HfNbMo2 (Pm)
functional: revTPSS
density of states N(E) averaged over approximately E_F ± 0.2 eV: 0.966 states/eV per atom
avg. Fermi velocity v_F: 4.483 10⁵ m/s

monoclinic ordered YOI0.75Br0.25 (Cm)
functional: DFT (LDA)
remark: doubtful: it includes the strain energy of another functional's geometry
E_f: -3.2 eV/atom